{"compound": "cobalt platinum nickel silicide CoPt2NiSi2", "space_group": "R3m", "system": "under biaxial strain of -0.75% in the (0001) plane", "method": "SCAN+rVV10", "density of states within about 0.2 eV of the Fermi level [states/eV per atom]": 0.336, "energy relative to the unstrained cell [meV/atom]": 1.145, "mean in-plane stress, positive in tension [GPa]": -2.103}
{"compound": "Zr3Ir2NiZnAl2", "space_group": "Amm2", "method": "HSE12s", "density of states within about 0.2 eV of the Fermi level [states/eV per atom]": 0.463}
{"compound": "intermetallic Ta5Rh", "space_group": "P4/mmm", "system": "under biaxial strain of -1% in the (001) plane", "method": "PBEsol", "density of states within about 0.2 eV of the Fermi level [states/eV per atom]": 0.796, "energy relative to the unstrained cell [meV/atom]": 3.226, "mean in-plane stress, positive in tension [GPa]": -3.038}
{"compound": "In2B2N3As", "space_group": "Pmm2", "method": "PBEsol", "density of states within about 0.2 eV of the Fermi level [states/eV per atom]": 0.256}